DFT results

PET-MAD-S 1.6 (machine-learned potential) predicts that ZnRh3W2 [P4/mmm] has an isotropic shear modulus μ (Hill approximation) of 103.4 GPa, a modulus of elasticity (Hill average) of 269.5 GPa, a C11 of 428.5 GPa, a C12 of 94.17 GPa, a C13 of 180.1 GPa and a C33 of 296.8 GPa. MACE-MPA-0 (machine-learned potential) gives NiFeY2Ge4 [Amm2] an isotropic shear modulus μ (Hill approximation) of 28.38 GPa, a modulus of elasticity (Hill average) of 77.23 GPa, a Poisson's ratio νH in the Hill approximation of 0.361, a polycrystalline longitudinal sound velocity of 4.432 km s⁻¹, a vt (polycrystal) of 2.068 km s⁻¹ and a θD from elastic constants of 263.4 K. SevenNet-l3i5 (machine-learned potential) predicts that Sc3HfCu2 [P4mm] has an isotropic shear modulus μ (Hill approximation) of 26.76 GPa, a modulus of elasticity (Hill average) of 71.13 GPa, a C11 of 114.9 GPa, a C12 of 40.02 GPa, a C13 of 56.89 GPa and a C33 of 87.69 GPa. PET-OMat-S (machine-learned potential) predicts that Co2SiGe3 [Pn-3m] has an isotropic shear modulus μ (Hill approximation) of 46.00 GPa, a modulus of elasticity (Hill average) of 123.1 GPa, a maximum zone-centre vibrational frequency of the computational cell of 277.5 1/cm, a mixing energy relative to CoSi2 and CoGe2 in the Fm-3m structure of 24.28 meV/atom, a Poisson's ratio νH in the Hill approximation of 0.338 and a polycrystalline longitudinal sound velocity of 5.215 km s⁻¹. PET-OMat-S+D3(BJ) (machine-learned potential) predicts that WSrO4 [P2/c] has an isotropic shear modulus μ (Hill approximation) of 41.63 GPa, a modulus of elasticity (Hill average) of 106.7 GPa, a Poisson's ratio νH in the Hill approximation of 0.281, a polycrystalline longitudinal sound velocity of 4.597 km s⁻¹, a vt (polycrystal) of 2.536 km s⁻¹ and a θD from elastic constants of 346.3 K. PET-MAD-S 1.6 (machine-learned potential) gives AgCu2Pd6V3 [Cmmm] an isotropic shear modulus μ (Hill approximation) of 64.67 GPa, a modulus of elasticity (Hill average) of 169.1 GPa, a maximum zone-centre vibrational frequency of the computational cell of 265.4 1/cm, a mixing energy relative to VPd2Ag and VPd2Cu in the P4/mmm structure of 11.59 meV/atom, a Poisson's ratio νH in the Hill approximation of 0.307 and a polycrystalline longitudinal sound velocity of 4.819 km s⁻¹. PET-OMat-S (machine-learned potential) predicts that Ag2CrGaF8 [Cmmm] has an isotropic shear modulus μ (Hill approximation) of 10.34 GPa, a modulus of elasticity (Hill average) of 28.89 GPa, a Poisson's ratio νH in the Hill approximation of 0.397, a polycrystalline longitudinal sound velocity of 3.675 km s⁻¹, a vt (polycrystal) of 1.517 km s⁻¹ and a θD from elastic constants of 206.8 K. MACE-MPA-0 (machine-learned potential) gives Ag3PS3 [R3c] (remark: doubtful: it relaxed to a cell whose proportions differ from the given one's by over 8%) an isotropic shear modulus μ (Hill approximation) of 8.02 GPa, a modulus of elasticity (Hill average) of 22.23 GPa, a C11 of 41.19 GPa, a C12 of 22.71 GPa, a C13 of 27.89 GPa and a C33 of 59.64 GPa. PET-OMat-S (machine-learned potential) predicts that ordered Sn0.5GeSi3.5C [Cm] has an isotropic shear modulus μ (Hill approximation) of 54.13 GPa, a modulus of elasticity (Hill average) of 135.6 GPa, a maximum zone-centre vibrational frequency of the computational cell of 702.3 1/cm, a mixing energy relative to SnGe4Si7 and SnC4Si7 in the Cm structure of 56.07 meV/atom, a Poisson's ratio νH in the Hill approximation of 0.253 and a HV (empirical estimate) of 8.173 GPa.